Computed values

With DFT (r2SCAN), we obtain for the C–vacancy complex (CN–VN) in AlN (charge +1, Cs symmetry, atom: the defect's C, with 4 Al as neighbours) a maximum eigenvalue of the atom's 3×3 on-site Hessian block (all other atoms frozen) of 30.0 eV/Å², a middle eigenvalue of the on-site force-constant matrix with all other atoms held fixed of 26.2 eV/Å² and an on-site force constant along the softest direction (all other atoms fixed) of 15.7 eV/Å².